tetragonal Am2Ti2O5S2 [I4/mmm]
functional: hybrid DFT (HSE06)
calculated minimum direct band gap: 0.79 eV

Cr3B7O13Br [F-43c]
functional: r2SCAN+U
ΔH_f: -2.46 eV/atom

tetragonal Cs3PtO4 [I4/mmm]
functional: hybrid DFT (HSE06)
calculated E_g: 2.06 eV

hexagonal La2Ir9B6 [P6/mmm]
functional: DFT (r2SCAN)
ΔH_f: -0.66 eV/atom